Calculated properties

crystal  space group  theory  mean separation ⟨d⟩ between hafnium and its 12 closest neighbors [Å]  mean separation ⟨d⟩ between zirconium and its 12 closest neighbors [Å]
Hf2ZrZn3Al6  C2/m  r²SCAN  2.853  2.860